Calculated properties

Al2Zn2S5 in C2, no. 5, temperature: 300, grain: 20 | r2SCAN meta-GGA | c-axis κ_lat at 300 K from first-principles Boltzmann transport (r²SCAN): 9.55 W/(m·K)
antiperovskite InLa3O | r2SCAN meta-GGA | bulk modulus B0: 70 GPa